Computed values

| compound | space group | case | functional | electron affinity [eV] |
|---|---|---|---|---|
| Na2AgCl3 | I4/mmm | (001) slab, film 8.3 angstroms in thickness | DFT-HSE06 | 2.28 |
| vacancy-ordered double perovskite Cs2ZrCl6 | - | (110) slab, film 14.6 angstroms in thickness | DFT-HSE06 | 3.08 |
| NaO | Immm | (010) surface, 19.4 Å film | DFT-HSE06 | 1.75 |
| pyroxene CaZnGe2O6 | - | (001) slab, film 7.9 angstroms in thickness | DFT-HSE06 | 3.10 |
| LaYSc2O6 | Pmn21 | (010) slab, film 11.5 angstroms in thickness | DFT-HSE06 | 1.65 |
| Pb2PdCl6 | P21/c | (001) slab, film 4.0 angstroms in thickness | DFT-r2SCAN | 4.95 |
| TlCdCrCl6 | P312 | (11-20) slab, film 6.5 angstroms in thickness | DFT-PBEsol | 5.46 |
| In3Ga2As4Sb | R3m | (11-20) surface, 6.4 Å film | DFT-HSE06 | 4.35 |